NdPdScTe3 (P21/m, #11)
functional: HSE06
remark: 4f levels left out
calculated bandgap: 0.00 eV

FeNiPt (C2, #5)
functional: r2SCAN
DOS at EF: 0.62 per eV per atom

Y4AgSeS2 (P2/m)
functional: r2SCAN
principal component of the electric field gradient at the silver site: -5.86 ×10²¹ V/m²
electric field gradient asymmetry η at the silver nucleus: 0.43
principal component of the electric field gradient at the selenium site: 3.19 ×10²¹ V/m²
electric field gradient asymmetry η at the selenium nucleus: 0.51

NaAlO2 (Pna21, #33)
functional: r2SCAN
hole effective mass along [010]: 3.7 m_0
hole mass parallel to the c-axis: 4.2 m_0
hole effective mass along [100]: 7.1 m_0